First-principles data

Formula & Theory & Remark & Barrier to pass through the sheet from where it lands [eV] \\
\hline
isolated K atom on unsupported graphene with a tetravacancy centred on one C site, its three neighbours also missing & r²SCAN+rVV10 & not checked against measurements & 3.09 \\
one Sn atom on free-standing monolayer 1H-WS2 with two S vacancies, one in each face and as close as they can be & rev-vdW-DF2 on r²SCAN+rVV10 geometries & not checked against measurements & 4.60 \\
single-atom Ru on a suspended graphene sheet with a 4N-substituted divacancy rim & RPBE on r²SCAN+rVV10 geometries & not checked against measurements; leaving the opening costs more & 0.12 \\
isolated Ti atom on free-standing monolayer 1H-MoS$_{2}$ containing a tilt grain boundary of misorientation angle 21.8° made of 5- and 7-membered rings with S-S homoelemental bonds & r²SCAN+rVV10 & not checked against measurements; the atom falls into the opening, which then holds it; a hop in from further out wasn't calculated; leaving the opening costs more & 0.00 \\
single Y atom on unsupported 1H-phase WS$_{2}$ monolayer with a pore left by removing one W and its full shell of six S & RPBE on r²SCAN+rVV10 geometries & not checked against measurements; the empty opening is metastable; leaving the opening costs more & 0.52 \\
Sb adatom on suspended graphene with a 5-7 tilt grain boundary (misorientation angle 21.8°) & r²SCAN+rVV10 & not checked against measurements; assumes that the spin changes freely & 8.06 \\
one Pt atom on free-standing graphene with a six-atom hole (one ring) whose 6 rim atoms are replaced by O & HSE06+rVV10 on r²SCAN+rVV10 geometries & not checked against measurements & 2.20 \\
single-atom Zn on a suspended graphene sheet with a 4O-substituted divacancy rim & r²SCAN+rVV10 & not checked against measurements & 2.53 \\